{"compound": "periclase (MgO)", "system": "substitutional boron impurity at the magnesium site, q = +1, with off-site relaxation of the boron atom", "method": "GGA-PBEsol", "d(B–O) for the 3 closest O neighboring B or its starting site [Å]": 1.42, "B–O bond-stretching force constant k (3 closest O among the neighbours of B and of its original site) [eV/Å²]": 18.3, "boron–oxygen separation for the 4th to 6th nearest O atoms in the combined coordination environment of B and its original site [Å]": 2.81, "longitudinal spring constant between boron and its 4th through 6th nearest oxygen atoms among the neighbors of its relaxed and initial positions [eV/Å²]": -1.8}